Mn3Si (space group Fm-3m), (100) surface
functional: r²SCAN
E_surf: 1.74 J/m²

NaInSe2 (space group R-3m), (21-34) surface
functional: r²SCAN
E_surf: 0.37 J/m²